Simulation summary

| Formula | Symmetry | Theory | C11 [GPa] | C12 [GPa] | C13 [GPa] | C33 [GPa] | C44 [GPa] |
|---|---|---|---|---|---|---|---|
| tetragonal Ga8Pb | I4/mmm | SevenNet-l3i5 (machine-learned potential) | 44.92 | 49.24 | 47.14 | 48.35 | 1.25 |
| rhombohedral ordered Sn1.5Ge0.5C5 | R3m | PET-MAD-S 1.6 (machine-learned potential) | 188.1 | 162.6 | 99.19 | 362.7 | -139.8 |